Computed values

WP (P$\bar{6}$m2) by r²SCAN => DOS near E$_F$ (about ±0.2 eV) 0.348 states/eV per atom, avg. Fermi velocity v$_F$ 7.245 10⁵ m/s
ordered AlP$_{0.5}$As$_{0.5}$ (P$\bar{4}$m2) by GW (G0W0 from LDA) => theoretical E$_g$ (direct) 2.090 eV
Zr$_3$S$_4$ (Cmmm), (100) in-plane biaxial strain of +1.5% by GGA-PBE => atomic volume 20.0 Å³ per atom
ordered InTe$_{0.25}$Se$_{0.25}$S$_{0.5}$ (R3m), +3.38% shear deformation between [1$\bar{1}$00] and [0001] by DFT-LDA (remark: doubtful: the gap is so narrow that the bands may be crossed or inverted) => theoretical band gap 0.14 eV
Ba2ZrTiO6 (Fm-3m) by GGA-PBEsol => enthalpy of formation -3.31 eV per atom
TaSiC2 (P-4m2) by rVV10 => electronic DOS g(E$_F$) 0.514 states/eV per atom, avg. Fermi velocity v$_F$ 4.022 10⁵ m/s
Fe$_4$Co$_5$Pd (Cmmm) by DFT-LDA => magnetization M 1.46 μ_B/atom
NaAgClBr (R3m), +1% biaxial strain in the (0001) plane by MACE-MPA-0 (machine-learned potential) (remark: without LO-TO splitting) => highest optical phonon frequency at Γ 150 cm^-1
ordered Cd$_{0.5}$Zn$_{0.5}$WO$_4$ (P2) by PET-OMAD-S (machine-learned potential) (remark: without LO-TO splitting) => highest optical phonon frequency at Γ 871 cm^-1
Pt$_2$PdNiGe$_4$ (Pm) by rSCAN => DOS near E$_F$ (about ±0.2 eV) 0.287 states/eV per atom
ordered HgGa$_{0.5}$Al$_{0.5}$O$_2$ (P$\bar{3}$m1) by r²SCAN (remark: doubtful: it includes the strain energy of another functional's geometry) => enthalpy of formation -1.66 eV per atom
Sn3S4Se2, sheet, +1.5% uniaxial strain in its plane, at right angles to a shortest lattice vector, other dimensions held by PBE+D3(BJ) => CBM depth below vacuum 5.20 eV
VZrRuN$_3$ (P$\bar{6}$) by PET-OMat-S (machine-learned potential) => atomic volume 10.8 Å³ per atom
Y$_2$Sc$_3$N$_5$ (R$\bar{3}$m), (10$\bar{1}$0) in-plane biaxial strain of -0.75% by SevenNet-l3i5 (machine-learned potential) => ΔE vs. the undeformed cell 1.703 meV per atom, mean in-plane stress σ$_∥$ (positive = tensile) -2.877 GPa
Mg5CuO6 (C2/m) by GGA-PBE => atomic volume 9.6 Å³ per atom
HfZr2GeO8 (Cm) by SevenNet-0 (machine-learned potential) => enthalpy of formation -2.93 eV per atom
HfSeTe (P2/m), uniaxial strain ε = +1.2% along [100] by PBE+D3(BJ) => atomic volume 26.9 Å³ per atom
ordered Ba$_{0.5}$Sr$_{0.5}$TiO$_3$ (I4mm) by PET-OMat-S (machine-learned potential) => atomic volume 12.9 Å³ per atom
Hf$_2$ZrGeSi$_2$N$_8$ (C2) by GGA-PBEsol => atomic volume 11.9 Å³ per atom
2H-ZnS by GGA-PBE => theoretical band gap 2.08 eV; vs experimental value: band gap = 3.91 eV (2H, 2 K, gap at Gamma)
Sn$_2$CdSeTe$_2$ (P3m1), using the Sn$_2$GeSeTe$_2$ cell parameters by GGA-PBE (remark: doubtful) => DOS near E$_F$ (about ±0.2 eV) 0.077 states/eV per atom
ordered Cd$_{0.5}$Zn$_{0.5}$Te$_{0.875}$Se$_{0.125}$ (P3m1) by RPBE (remark: doubtful: it includes the strain energy of another functional's geometry) => enthalpy of formation -0.37 eV per atom
SnWO$_5$ (I4mm) by GGA-PBE (remark: without LO-TO splitting) => highest optical phonon frequency at Γ 991 cm^-1
Pb$_6$S$_3$SeTe$_2$ (C2/m), +1% equibiaxial strain in (100), other strain components zero by GGA-PBE (remark: doubtful) => m$_e$* 0.15 m₀